Ir(111), with a quarter layer of O in fcc hollows (2×2), surface Ir atom (bonded to 9 Ir, and to F of the adsorbate; 1.3 Å below the adsorbate-free surface's top heavy atom) beside intact adsorbed BF3, coverage 0.98 per nm² by RPBE ΔSCF on r²SCAN+rVV10 geometries (remark: its lab check passed, but had no case like this; a bond of the surface opens) => Ir 4f7/2 binding energy (referenced to the Fermi level, calibrated to one measured line) 60.51 eV, Ir 4f7/2 core-level shift with respect to the substrate line -0.30 eV